First-principles data

Formula & Symmetry & Theory & Remark & Formation energy [eV atom⁻¹] \\
\hline
tetragonal B2 Hf3 & P4/mbm, #127 & AM05 & doubtful: it includes the strain energy of another functional's geometry & -0.52 \\
cubic Ag1 Cu1 Pb1 Y1 & F-43m, #216 & PET-OMat-S (machine-learned potential) & - & -0.22 \\